Calculated properties

Within MS-B86bl, SrGe2Se3 (space group P-3m1) is found to have a hole effective mass m_h* harmonically averaged over directions of 0.361 m_0.
Within GLLB-SC, orthorhombic Zn2MgSrH4F4 (space group Cmmm, no. 65) is found to have a hole effective mass m_h* harmonically averaged over directions of 1.902 m_0.
Within PBEsol, CaZn4S5 (space group I-4m2) is found to have a hole effective mass m_h* harmonically averaged over directions of 0.816 m_0.
monoclinic Al4InSb2P3 (space group Cm, no. 8) was studied in r²SCAN (remark: doubtful), where its hole effective mass m_h* harmonically averaged over directions equals 0.367 m_0.
triclinic ordered Lu2Se2.5S0.5 (space group P-1, no. 2) was studied in PBEsol, where its hole effective mass m_h* harmonically averaged over directions equals 0.329 m_0, its VRH shear modulus G equals 34.33 GPa, its E_VRH equals 84.32 GPa, its ν_H equals 0.228 and its speed of sound (longitudinal, polycrystalline) equals 3.628 km s⁻¹.
rhombohedral ZnHg3MgS5 (space group R3m, no. 160) was studied in PBEsol, where its hole effective mass m_h* harmonically averaged over directions equals 0.160 m_0.
Within BEEF-vdW, Al7P4Sb2As (space group P1) is found to have a hole effective mass m_h* harmonically averaged over directions of 0.375 m_0 and an E_mix (ref. Al7P4Sb3 and Al7P4As3, both R3) of 5.402 meV per atom.
CaMgIn4O8 (space group Pm) was studied in PBEsol (remark: doubtful: two programs disagree under PBEsol), where its hole effective mass m_h* harmonically averaged over directions equals 2.419 m_0.
monoclinic AuKP2 (space group Cm, no. 8) was studied in r²SCAN, where its hole effective mass m_h* harmonically averaged over directions equals 0.386 m_0.
Within r²SCAN, monoclinic CuMgAgSe2 (space group P2/c, no. 13) is found to have a hole effective mass m_h* harmonically averaged over directions of 0.625 m_0.
RuBiSe (space group P21/c) was studied in PBEsol, where its hole effective mass m_h* harmonically averaged over directions equals 0.532 m_0, its VRH shear modulus G equals 73.24 GPa, its E_VRH equals 183.4 GPa, its ν_H equals 0.252 and its speed of sound (longitudinal, polycrystalline) equals 4.610 km s⁻¹.
Within PBEsol+D3, rhombohedral LaLiTe2 (space group R-3m, no. 166) is found to have a hole effective mass m_h* harmonically averaged over directions of 0.482 m_0.